Crystal & Space group & System & expt. & Method & Remark & Result \\
\hline
intermetallic Cr$_{3}$FeAl$_{4}$ & P4/mmm, no. 123 & - & - & PBEsol & not the ground state; without LO-TO splitting & highest zone-center phonon 354 cm⁻¹ \\
intermetallic PdZn$_{3}$ & Cmcm, no. 63 & - & - & PBEsol & - & formation energy -0.31 eV per atom \\
HfNbSi$_{4}$C$_{6}$ & Cm, no. 8 & - & - & PBEsol & without LO-TO splitting & highest zone-center phonon 787 cm⁻¹ \\
intermetallic ErMnIr$_{4}$ & F$\bar{4}$3m, no. 216 & - & - & PET-OMat-S (machine-learned potential) & not the ground state & bulk modulus 188 GPa \\
TiGeO4 & I-4m2 & -3% biaxial strain in the (001) plane & - & HSE06 & - & volume 10.7 Å³ per atom \\
CaSiO3 & Cmcm & - & - & PBEsol & - & calculated band gap 3.60 eV \\
H-phase Ti$_{2}$AlN & - & - & resistivity = 34.3 μΩ cm (211 MAX phase, 300 K, sample b, residual resistivity ratio 2.8) & r2SCAN & - & resistivity from phonons at 300 K (in the basal plane) 16.21 μΩ cm; resistivity from phonons at 300 K (along c) 24.35 μΩ cm; electron-phonon coupling constant λ 0.281; electrons' mean free path at 300 K 8.132 nm \\
Cs$_{2}$OsO$_{2}$F$_{4}$ & C2/m, no. 12 & -1.2% axial strain in the [001] direction & - & DD-r²SCANH & - & calculated smallest direct gap 5.595 eV \\